Simulation summary

We ran r²SCAN on Sr₄Cu₃NiGe₂Si₂ (Fmm2) (remark: doubtful: the cell and its end members may not have kept one structure) and found that its energy of mixing from Sr2Ni2GeSi and Sr2Cu2GeSi in the P4mm structure is 17.46 meV/atom.

When Sr₄CuNi₃Ge₂Si₂ (Fmm2) is calculated with LDA (remark: doubtful: it includes the strain energy of another functional's geometry), the energy of mixing from Sr2Ni2GeSi and Sr2Cu2GeSi in the P4mm structure is 13.59 meV/atom.